{"compound": "interstitially incorporated K in amorphous AlN", "system": "charge +1, mean over cells", "method": "r²SCAN", "remark": "a learned potential made the glass", "Bader charge of K at the start of migration [e]": 0.73, "total magnetisation at the starting point of the migration path [μB]": 0, "nearest-neighbor distance of K in the initial state of migration [Å]": 2.52, "glass strain energy at the initial minimum of the migration path [eV]": 1.45}
{"compound": "Ir(111), with a quarter layer of O in fcc hollows (2×2)", "system": "Cl atom (bonded to 2 Ir of the surface) of reacted SiCl4 (split into Cl3Si (on Ir and O) and Cl (on Ir)), coverage 0.98 per nm²", "method": "r2SCAN ΔSCF on r2SCAN+rVV10 geometries", "remark": "not checked against measurements; other products may be lower", "ΔE_B(Cl 2p3/2) relative to Si-bonded Cl in SiCl4 gas with the surface's pre-adsorption work function added [eV]": -2.92, "initial-state contribution to the chlorine 2p3/2 chemical shift from chlorine bonded to silicon in SiCl4 vapour, corrected by adding the adsorbate-free substrate's work function [eV]": 0.69, "final-state effect on the Cl 2p3/2 core-electron binding energy shift from Cl bonded to Si in gaseous SiCl4, with energy scales aligned by adding the adsorbate-free surface's work function [eV]": -3.61}
{"compound": "HF2⁻ attack in aqueous solution that breaks the Si–Si bond of SiF-Si at a (111)-type corner of a ten-atom silicon cage passivated with hydrogen", "system": "3 further explicit waters, etchant at 1 mol/L, associative path", "method": "ωB97M-V/C-PCM//B3LYP-D4", "remark": "this method missed its lab check", "Gibbs free energy of the reactant complex relative to the separated reactants at 25 °C [kJ mol⁻¹]": 37.0, "Gibbs free energy of the first transition state (Si-F bond formation) relative to the separated reactants at 25 °C [kJ mol⁻¹]": 51.9, "free energy of intermediate 1 (adduct) at 25 °C with respect to the separated reactants [kJ mol⁻¹]": 35.0, "Gibbs free energy change at 25 °C from the separated reactants to the second intermediate, with the bond broken and a new group bonded to the central atom [kJ mol⁻¹]": 63.9, "Gibbs free energy change at 25 °C from the separated reactants to the third transition state (2 H transfers) [kJ mol⁻¹]": 88.6, "ΔG_PC relative to isolated reactants (T = 25 °C) [kJ mol⁻¹]": -83.5}
{"compound": "Al(CH3CH(CH2)CH3)2Cp adsorbed on Al-terminated RuAl(100)", "method": "r2SCAN+rVV10//rev-vdW-DF2", "remark": "the same calculation in rev-vdW-DF2 missed its lab check", "formation energy relative to gas-phase Al(CH3CH(CH2)CH3)2Cp [eV]": -1.78, "E_form (ref. Al(s), CH4(g), H2(g)) [eV]": 10.48}
{"compound": "CHC(CF)O(ads) → CHC(C)O(ads) + F(ads) on the Cu(111) surface", "method": "harmonic transition-state theory on r2SCAN+rVV10//rev-vdW-DF2", "remark": "the same calculation in rev-vdW-DF2 missed its lab check on barriers", "log10 of the forward rate constant in s⁻¹ at 200 °C": 4.2, "log10 of the forward rate constant in s⁻¹ at 300 °C": 5.8, "log10 of the forward rate constant in s⁻¹ at 400 °C": 6.9, "log10 k_b (s⁻¹ per site, unit coverages) at 300 °C": 3.5}
{"compound": "an extra Co atom in amorphous SiO2", "system": "Fermi level at mid-gap", "method": "DD-PBE0 on r2SCAN geometries", "remark": "not checked against measurements; a learned potential made the glass", "stable charge state q [e]": 1}
{"compound": "gaseous GeF3I⁺", "system": "doublet, cation of: trifluoroiodogermane", "method": "ωB97X-D3(BJ)", "vibrational zero-point energy [eV]": 0.217, "minimum harmonic frequency ω_min [cm^-1]": 70, "highest harmonic vibrational frequency [cm^-1]": 841}
{"compound": "CH3O* dissociation to HCHO* + H* on the RhAl(110) surface exposing both Al and Rh", "method": "optB88-vdW//rev-vdW-DF2", "remark": "not checked against measurements", "reaction energy relative to isolated adsorbed species, without coadsorbate interactions [eV]": 0.46}
{"compound": "amorphous oxide of In and Ga in the atomic ratio 2:1", "system": "Ga atom (bonded to 5 O; 3.74 Å from the defect) at an O vacancy holding two H (charge +2; as one H on metal and a hydroxyl; the missing O was bonded to 3 In and 1 Ga; nearest metals In at 2.1 Å, Ga at 2.1 Å, In at 2.4 Å, In at 2.6 Å and In at 3.3 Å)", "method": "r²SCAN", "remark": "such values missed their lab check; a learned potential made the glass", "⁷¹Ga quadrupolar coupling constant C_Q [MHz]": -13.9, "EFG tensor asymmetry": 0.52}
{"compound": "beta-Si3N4", "space_group": "P6_3/m", "system": "antimony-for-nitrogen substitution (Sb_N), on the N site with 3 Si neighbours at a mean 1.74 Å, net spin 0 μB at charge +2 and 1 μB at charge +1, in a metastable form at charge +2", "method": "DD-r2SCAN", "remark": "it has rearranged away from the named sites; one charge is never the lowest (negative U); such values missed their lab check", "Franck–Condon energy E_FC in final charge state +2, from the ground-state geometry of initial charge state +1 [eV]": 1.32, "Huang–Rhys factor on the q = +2 potential energy surface, starting from the q = +1 structure": 31, "ħΩ (charge +2, +2/+1 configuration coordinate) [meV]": 38, "Franck–Condon energy E_FC in final charge state +1, from the ground-state geometry of initial charge state +2 [eV]": 1.26, "Huang–Rhys factor on the q = +1 potential energy surface, starting from the q = +2 structure": 31, "ħΩ (charge +1, +2/+1 configuration coordinate) [meV]": 36}
{"compound": "gas-phase protolysis CoCp2 + CH3OH → Co(CH3O)Cp + CpH", "method": "ωB97M-V//ωB97X-D3(BJ)", "remark": "this method missed its lab check on transition metals' reaction enthalpies", "enthalpy change of the reaction at 298 K [kJ mol⁻¹]": 86.9, "reaction Gibbs energy Δ_rG at 100 °C and 1 bar [kJ mol⁻¹]": 67.3, "reaction Gibbs energy Δ_rG at 200 °C and 1 bar [kJ mol⁻¹]": 62.5, "reaction Gibbs energy Δ_rG at 300 °C and 1 bar [kJ mol⁻¹]": 57.9, "reaction Gibbs energy Δ_rG at 400 °C and 1 bar [kJ mol⁻¹]": 53.4}
{"compound": "the reaction RuH(PF3)* → Ru(PF3)* + H* on Ru/Si-terminated CsCl-type RuSi(110)", "method": "harmonic transition-state theory on r2SCAN+rVV10//rev-vdW-DF2", "remark": "the same calculation in rev-vdW-DF2 missed its lab check on barriers", "log10 of the forward rate constant in s⁻¹ at 200 °C": 6.4, "log10 of the forward rate constant in s⁻¹ at 300 °C": 7.6, "log10 of the forward rate constant in s⁻¹ at 400 °C": 8.5, "log10 k_b (s⁻¹ per site, unit coverages) at 300 °C": 11.8}